First-principles data

| Formula | Symmetry | System | Method | Remark | Result | lab value |
|---|---|---|---|---|---|---|
| Hf2N2O | P21/m | (010) surface, 5.1 Å film | PBEsol | - | surface energy per unit area 2.15 J/m² | - |
| cubic CrGeMnV | F-43m, No. 216 | - | MACE-MPA-0 (machine-learned potential) | - | atomic volume 12.3 Å3/atom | - |
| monoclinic CN4Nb2Zr3 | Cm, No. 8 | Nb-site Hf (next to 3 C and 3 N), 1/6 substitution | r2SCAN | - | D(E) averaged from about 0.4 eV below to about 0.4 eV above E_F 0.340 states/eV per atom | - |
| tetragonal Al5Ni3Pt2 (110) surface | P4/mmm, No. 123 | slab thickness = 8.3 Å | HSE06 | doubtful: it includes the strain energy of another functional's geometry | surface energy per unit area 1.43 J/m² | - |
| monoclinic AgAl3Ga2 | C2/m, No. 12 | - | r2SCAN | - | ΔH_f 0.06 eV/atom | - |
| monoclinic Al6Co2Ni3Ru | P2/m, No. 10 | - | PBEsol | - | unit-cell parameter a 6.316 angstrom; b lattice parameter 2.938 angstrom; unit cell dimension c 8.035 angstrom; lattice angle β of the conventional cell 107.4 ° | - |
| tetragonal GaRu4 | I4/m, No. 87 | - | PBEsol | - | D(E) averaged from about 0.4 eV below to about 0.4 eV above E_F 1.171 states/eV per atom | - |
| rhombohedral dititanium trisulfide (Ti2S3) | R-3, No. 148 | S-site Sb, 1/18 substitution | TM | doubtful: it includes the strain energy of another functional's geometry | substitution energy E_sub 2.57 eV | - |
| monoclinic Bi2ClInS4 (010) surface | C2/m, No. 12 | slab thickness = 5.8 Å | PBEsol | - | surface energy per unit area 0.63 J/m² | - |
| tetragonal CuPt6W | P4/mmm, No. 123 | Pt-site Pd (next to 4 Cu and 8 Pt), 1/24 substitution | PET-OMat-S (machine-learned potential) | - | substitution energy E_sub 0.01 eV | - |
| trigonal I6Mg2Mn | P-31m, No. 162 | nanosheet, layer number N = 1 | HISS | - | theoretical VBM–CBM gap 4.59 eV | - |
| CoPS | Pmn21 | - | PET-OMat-S (machine-learned potential) | - | G_H 103.6 GPa; Hill-averaged Young's modulus 251.0 GPa; Poisson's ratio (Voigt–Reuss–Hill average) 0.211; v_L (polycrystal) 7.551 km s⁻¹; transverse elastic wave velocity in the polycrystal 4.568 km s⁻¹; elastic-constant Debye temperature T_D 629.8 K | - |
| monoclinic distrontium silicate (Sr2SiO4) | P2_1/m, No. 11 | - | r2SCAN+D3(BJ) | doubtful: it includes the strain energy of another functional's geometry | ΔH_f -3.31 eV/atom | Sr2SiO4 (phase not stated): formation enthalpy -2302.9 kJ/mol (298 K) |
| Mn2B | Fddd | (010) surface, 5.3 Å film | LDA | doubtful | electron work function 3.92 eV | - |
| cubic SnTa3 | Pm-3n, No. 223 | Sn-site Be, x_Be = 25% | PBEsol | doubtful: the average over energy may be far from the value at the Fermi level itself, and can even change the other way | D(E) averaged from about 0.4 eV below to about 0.4 eV above E_F 1.019 states/eV per atom | - |
| orthorhombic PtY2 (001) surface | Pnma, No. 62 | slab thickness = 4.4 Å | PET-OMat-S (machine-learned potential) | - | surface energy per unit area 0.60 J/m² | - |
| tetragonal Ag2Mg6Sr | P4/mmm, No. 123 | Sr-site K, 1/4 substitution | HSE06 | doubtful: it includes the strain energy of another functional's geometry | substitution energy E_sub 1.31 eV | - |
| rhombohedral Co3PdTi4 | R-3m, No. 166 | neutral Pd-site vacancy, 32-atom supercell, elemental reference states | r2SCAN+rVV10 | - | formation energy 1.75 eV | - |
| hexagonal Ge3Zr5 | P6_3/mcm, No. 193 | Ge-site Si, 1/12 substitution | PBEsol | - | D(E) averaged from about 0.4 eV below to about 0.4 eV above E_F 0.537 states/eV per atom | - |
| monoclinic ordered BeZn0.5Cd0.5Si2P4 | C2, No. 5 | - | PET-OMat-S (machine-learned potential) | - | G_H 45.07 GPa; Hill-averaged Young's modulus 113.6 GPa; maximum phonon frequency at Γ (simulation cell) 615.1 1/cm; BeZnSi2P4–BeCdSi2P4 mixing energy (Ama2 endmembers as reference) -0.466 meV/atom; Poisson's ratio (Voigt–Reuss–Hill average) 0.261; v_L (polycrystal) 6.735 km s⁻¹ | - |
| Pt2AuZn7 | P3m1 | - | HSE06 | doubtful: it includes the strain energy of another functional's geometry | ΔH_f -0.33 eV/atom | - |
| monoclinic ordered Sn0.4Ge0.6 | C2/m, No. 12 | Ge-site Si (site 2 of 3), 1/18 substitution | optPBE-vdW | - | D(E) averaged from about 0.4 eV below to about 0.4 eV above E_F 0.118 states/eV per atom | - |
| monoclinic C2HfN2Nb3 | Cm, No. 8 | neutral C antisite on the N site (next to 2 Hf and 4 Nb), supercell of 32 atoms | HSE06 | - | D(E) averaged from about 0.4 eV below to about 0.4 eV above E_F 0.282 states/eV per atom | - |
| tetragonal indium monophosphide (InP) | P4_2/mnm, No. 136 | (001) slab, slab thickness = 10.4 Å | r2SCAN+D3(BJ) | - | theoretical lowest direct bandgap 1.056 eV | InP (F-43m): band gap 1.3 eV (p-type) |